{"compound": "IrMoTa₂", "space_group": "Fm3̄m", "method": "RPA@r2SCAN", "E_f [eV/atom]": -0.41}
{"compound": "Ga₃InSe₄Te₂", "space_group": "Cm", "method": "DFT (r2SCAN)", "E_f [eV/atom]": -0.57}
{"compound": "TiWC₂", "space_group": "P31m", "method": "PET-OMat-S (machine-learned potential)", "E_f [eV/atom]": -0.04}
{"compound": "SnLiIn", "space_group": "F4̄3m", "method": "PET-OMat-S (machine-learned potential)", "E_f [eV/atom]": -0.12}
{"compound": "NiCo3Si4", "space_group": "R3", "method": "DFT (r2SCAN)", "E_f [eV/atom]": -0.49}
{"compound": "LiMgHgBi", "space_group": "F-43m", "method": "SCAN+rVV10", "E_f [eV/atom]": -0.41}
{"compound": "TaRuRh2", "space_group": "P4/mmm", "method": "RPA@PBEsol", "remark": "doubtful: it includes the strain energy of another functional's geometry", "E_f [eV/atom]": -0.49}
{"compound": "Ru₆Nb₃TaLa₂", "space_group": "I4mm", "method": "PET-OMat-S (machine-learned potential)", "E_f [eV/atom]": -0.22}
{"compound": "Al₃RhWTi", "space_group": "Amm2", "method": "GAM", "E_f [eV/atom]": -0.37}
{"compound": "NiSnSb", "space_group": "R-3m", "method": "DFT (LDA)", "remark": "doubtful: it includes the strain energy of another functional's geometry", "E_f [eV/atom]": -0.14}
{"compound": "PbSiCSn", "space_group": "P3m1", "method": "DFT (r2SCAN)", "E_f [eV/atom]": 0.65}
{"compound": "AuGeSb", "space_group": "P3m1", "method": "PET-OMat-S (machine-learned potential)", "remark": "doubtful: it relaxed to a cell whose proportions differ from the given one's by over 8%", "E_f [eV/atom]": 0.05}
{"compound": "WSi", "space_group": "P2₁3", "method": "rev-vdW-DF2", "E_f [eV/atom]": -0.11}
{"compound": "NiCu₃Mo₂Ti₆", "space_group": "I4mm", "method": "MS-B86bl", "remark": "doubtful: it includes the strain energy of another functional's geometry", "E_f [eV/atom]": -0.15}
{"compound": "Ca2Pd4SiGeAs2", "space_group": "Amm2", "method": "SevenNet-0 (machine-learned potential)", "E_f [eV/atom]": -0.79}
{"compound": "Ni₂NbHf₃", "space_group": "Fmm2", "method": "OFR2", "E_f [eV/atom]": -0.31}
{"compound": "GaAl2N2Sb", "space_group": "I-4m2", "method": "MS1", "E_f [eV/atom]": -0.31}
{"compound": "TiTaNbMo3", "space_group": "Cmm2", "method": "hybrid DFT (HSE06)", "E_f [eV/atom]": -0.06}
{"compound": "TiO2(B)", "space_group": "C2/m", "method": "hybrid DFT (HSE06)", "remark": "doubtful: it includes the strain energy of another functional's geometry", "E_f [eV/atom]": -3.26, "experiment": "TiO2 (phase not stated): formation enthalpy = -944 kJ/mol, or -3.261 eV/atom (298 K)"}
{"compound": "GaCuPdBa", "space_group": "R3m", "method": "DFT-PBEsol", "E_f [eV/atom]": -0.45}
{"compound": "ordered ZnSe₀.₂₅Te₀.₇₅", "space_group": "I4̄2m", "method": "hybrid DFT (HSE06)", "E_f [eV/atom]": -0.66}
{"compound": "InZr₂C", "space_group": "R3m", "method": "mBEEF", "remark": "doubtful: it includes the strain energy of another functional's geometry", "E_f [eV/atom]": -0.81}
{"compound": "kullerudite (NiSe₂)", "method": "OFR2", "E_f [eV/atom]": -0.30, "experiment": "NiSe2 (Pa-3): formation enthalpy = -108.78 kJ/mol"}
{"compound": "Mg3Zn3GeO8", "space_group": "C2/m", "method": "DFT (LDA)", "E_f [eV/atom]": -2.18}